Computed values

According to r²SCAN+rVV10, SiH3(NiPr2) adsorbed on a free monolayer of WS2 (coverage 0.72 per nm², intact) has a closest nonbonded contact between adsorbate H and surface S of 2.98 angstrom.
At the HSE06 on r²SCAN geometries level, a Ga atom (bonded to 4 O; 3.95 Å from the defect) at interstitial H (charge -1; as H on metal; nearest metals Ga at 1.6 Å, Ga at 2.3 Å, Ga at 3.0 Å, Ga at 3.1 Å and Ga at 3.2 Å) in amorphous Ga2O3 (remark: such values missed their lab check; a learned potential made the glass; usually not the lowest form at this charge) shows a ⁷¹Ga quadrupole coupling C_Q (eQV_zz/h) of -20.7 MHz.